Calculated properties

According to r2SCAN+rVV10, tantalum(110) in contact with strontium orthotitanate (001) (K2NiF4 structure) (remark: this method failed a lab check: a work of adhesion's change between two substrates) has a work of separation of 1.55 J/m², a work of adhesion (at most twice the metal's surface energy) of 1.55 J/m² and a contact angle of 117 degrees. At the r2SCAN+rVV10 level, tin(101) [I4₁/amd]/zirconium monosulfide (001) [P4/nmm] shows a work of separation of 0.734 J/m², a shortest distance across of 3.07 Å and a contact potential of 1.10 eV. According to r2SCAN+rVV10, copper(110) [Fm3̄m]/strontium zirconate (110) [Pm3̄m], lattice match 2 (remark: this method failed a lab check: work of separation) has a work of separation of 1.20 J/m². At the r2SCAN+rVV10 level, I41/amd Sn(101) on P4/mmm CoPt(100) shows a work of separation of 3.16 J/m², a shortest distance across of 2.61 Å and a contact potential of -0.429 eV. According to r2SCAN+rVV10, Sr₃As₄(110) [Fdd2]/tin selenide (010) [Cmcm] has a work of separation of 0.584 J/m², a shortest distance across of 2.75 Å and an interface dipole of -0.740 eV. According to r2SCAN+rVV10 with HSE06 band edges, a copper aluminum diselenide (101) [I4̄2d]/SrCaSi(100) [Pnma] stack has a valence offset (film less substrate) of -0.608 eV and a conduction offset (film less substrate) of 0.860 eV. According to r2SCAN+rVV10, tin disulfide (0001) [P3̄m1]/boron nitride (110) [F4̄3m] has a work of separation of 0.281 J/m², a shortest distance across of 3.33 Å and an interface dipole of 0.0469 eV. According to r2SCAN+rVV10, nickel disilicide (111) [Fm3̄m]/terbium phosphate (110) [I4₁/amd] has a shortest distance across of 1.78 Å and an interface dipole of 0.584 eV.